{"formula": "alpha-Si3N4", "sg": "P31c, trigonal", "case": "Al dopant on a Si site, Wyckoff position 6c, coordinated by 4 N at an average distance of 1.73 Å", "xc": "HSE06", "remark": "the host's gap may be too narrow; not checked against measurements", "(-1/0) thermodynamic transition level above the valence band edge [eV]": 0.73, "(-1/0) thermodynamic transition level below the conduction band edge [eV]": 5.40}
{"formula": "atomic chlorine adsorbed on the Si-terminated (110) surface of Mo3Si with 3.0 preadsorbed C6H6 per nm²", "case": "in-plane cell area 2.03 nm²", "xc": "optB88-vdW//rev-vdW-DF2", "remark": "the same calculation in rev-vdW-DF2 missed its lab check on clean surfaces", "chemisorption or physisorption energy (negative if bound) [eV]": -3.51}
{"formula": "SiBrCH3 adsorbed on W(110)", "xc": "RPBE//rev-vdW-DF2", "remark": "the same calculation in rev-vdW-DF2 missed its lab check; some starts fell apart, so it may be short-lived", "formation energy relative to CH4(g), SiH4(g), HBr(g) and H2(g) [eV]": 1.44}
{"formula": "cubic CoSi2", "sg": "Fm-3m, cubic", "case": "fluorite structure, uniaxial compression along [100], other stress components relaxed", "xc": "r2SCAN", "elastic strain energy per atom under a compressive strain of 0.8% [meV atom⁻¹]": 0.4, "elastic strain energy per atom under a compressive strain of 2% [meV atom⁻¹]": 2.4, "elastic strain energy per atom under a compressive strain of 4% [meV atom⁻¹]": 10.5, "elastic strain energy per atom under a compressive strain of 6% [meV atom⁻¹]": 26.0, "elastic strain energy per atom under a compressive strain of 8% [meV atom⁻¹]": 50.5, "elastic strain energy per atom under a compressive strain of 10% [meV atom⁻¹]": 86.3}
{"formula": "MgF2(110)", "case": "reaction Mg* + 2 F* + 2 HNMe2(g) → Mg vacancy + Mg(NMe2)2(g) + 2 HF(g) at a top Mg atom (originally bonded to 5 F), 1.58 nm² cell", "xc": "r2SCAN+rVV10", "remark": "this method missed its lab check on which materials etch", "overall ΔE per removed atom [eV]": 9.12}
{"formula": "CH3O* → CH3* + O* on Cu(111)", "xc": "RPBE//rev-vdW-DF2", "remark": "not checked against measurements", "ΔE of reaction with adsorbates at infinite separation [eV]": 0.72}
{"formula": "ferroelectric orthorhombic HfO2", "case": "interstitial vanadium diffusion, path: the lowest for long-range travel along one line, charge +2", "xc": "HSE06", "remark": "depends on the cell's size; the supercell may bias an open shell's anisotropy; not checked against measurements", "lowest principal value of the migration dipole tensor, P_saddle − ⟨P_ground⟩ with the ground state averaged over its orientations (positive when it dilates the lattice) [eV]": -20.1, "middle eigenvalue of ΔP = P_saddle − ⟨P_ground state⟩, with ⟨ ⟩ the average over orientations (positive for lattice expansion) [eV]": -7.3, "largest eigenvalue of ΔPij = Pij(saddle) − ⟨Pij(ground state)⟩ averaged over orientations (positive for lattice expansion) [eV]": 12.7}
{"formula": "self-trapped holes (a peroxide at charge +2) in amorphous In-Ga oxide (In:Ga = 1:5)", "case": "charge +2, as a peroxide ion, with O bonded to Ga at 1.91 Å, In at 2.16 Å, In at 2.60 Å, and O bonded to In at 2.12 Å, In at 2.32 Å", "xc": "r2SCAN", "remark": "a learned potential made the glass; the holes would rather be in the valence band", "interatomic distance in the O–O bond [angstrom]": 1.526, "highest harmonic frequency from a partial Hessian of the defect atoms only [cm-1]": 839, "mean q_Bader of that O [e]": -0.72}
{"formula": "bare WC(0001), ending in W", "case": "recoil ejection of C from the surface, one trajectory with 12.58 eV imparted along the outward normal to C lying 1.35 Å below the uppermost atom and held to the surface by 6 C-W bonds, 0.88 nm² surface cell at 0 K", "xc": "r2SCAN molecular dynamics", "outward normal displacement of C at t = 3.9 fs [angstrom]": 0.54, "outward normal displacement of C at t = 8.64 fs [angstrom]": 1.06, "outward normal displacement of C at t = 13.6 fs [angstrom]": 1.51, "outward normal displacement of C at t = 18.96 fs [angstrom]": 2.06, "outward normal displacement of C at t = 22.82 fs [angstrom]": 2.51, "outward normal displacement of C at t = 27.75 fs [angstrom]": 3.04}
{"formula": "the reaction SiH3N(CH3)2* → SiH2N(CH3)2* + H* on Ni/Si-terminated NiSi(111)", "xc": "RPBE//rev-vdW-DF2", "remark": "the saddle has no imaginary mode on a rigid slab; it probably has a faster way to split; the saddle is mainly another motion than the bond's breaking", "activation energy from the adsorbed reactant [eV]": 0.12, "TS energy vs. gas-phase reactant [eV]": 0.03}
{"formula": "H2SO4-assisted hydrolysis of the Si–N bond in the silicon nitride cluster model Si(NH2)2(OH)-NHSiH3 in aqueous solution", "case": "associative reaction path, 1 M etchant as a preformed complex, 3 added explicit waters", "xc": "ωB97M-V/SMD//B3LYP-D4", "remark": "this method missed its lab check", "ΔG for forming the fourth intermediate, an adduct, from the isolated reactants at 25 °C [kJ/mol]": -52.2, "Gibbs energy change from the separated reactants to the fifth transition state (Si–N bond rupture) at 25 °C [kJ/mol]": -40.2, "ΔG of the product complex vs. separated reactants (25 °C) [kJ/mol]": -135.0}
{"formula": "cubic Ga12NiLu4", "sg": "Im-3m, cubic", "case": "cell and coordinates from the r²SCAN meta-GGA", "xc": "HSE06 + Boltzmann transport with a constant mean free path", "remark": "the same calculation in r2SCAN missed its lab check; the mean Hall coefficient's sign depends on the scattering that is assumed", "ordinary RH (295 K, B → 0) [×10⁻¹⁰ m³/C]": -0.466}
{"formula": "Mo(C6H6)(CO)3/HCOOH thermal ALD process for Mo on Mo(110)", "case": "doses: 10 Pa for 2 s then 100 Pa for 10 s, with 5 s purges", "xc": "a mean-field microkinetic model on rev-vdW-DF2 (worse than guessing on published processes)", "remark": "this model missed its lab check; the model has no sink for the precursor's carbon, so any that stays limits growth; saturation is unsure, as dense layers rebuild the surface; no growth of Mo, with solid C favoured; that may be false, as this functional puts deposition too far uphill; the lack of growth may be false, as a ligand can't leave in the model", "net per-cycle Mo growth at 100 °C [atoms/nm²]": 0.00}
{"formula": "amorphous InGaZnO4 of low density (4.75 g/cm³)", "case": "In atom (bonded to 5 O and 1 H; to 6 O without the defect; 1.94 Å from the defect) at an O vacancy holding two H (charge +2; as one H on metal and a hydroxyl; the missing O was bonded to 1 In and 3 Zn; nearest metals Zn at 1.9 Å, In at 1.9 Å, Zn at 2.0 Å, Zn at 3.1 Å and Zn at 3.2 Å)", "xc": "LAK on r2SCAN geometries", "remark": "such values missed their lab check, which had only other elements; a learned potential made the glass", "¹¹⁵In quadrupolar coupling constant C_Q [MHz]": 82}
{"formula": "α-quartz SiO2", "sg": "P3221, trigonal", "case": "interstitial C, total magnetic moment 1 μB for q = -1 and 0 μB for q = -2", "xc": "DD-r2SCAN", "(-2/-1) thermodynamic transition level above the valence band edge [eV]": 8.80, "(-2/-1) thermodynamic transition level below the conduction band edge [eV]": 1.78}
{"formula": "corundum (Al2O3)", "case": "C–H complex (C_O–H_i), q = +3, point group C1", "xc": "HSE06 at r2SCAN's lattice", "length of the defect's C-H bond [angstrom]": 1.064}